Computed values

compound & symmetry & method & density [g/cm³] & mean distance to the nearest neighbour [Å] & lattice constant a [Å] & lattice constant c [Å] & mean distance from the Cd site to its 4 nearest neighbours [Å] \\
\hline
CdZn₂O₃ & P3m1, trigonal & DFT-LDA & 6.343 & 1.971 & 3.265 & 8.256 & 2.144 \\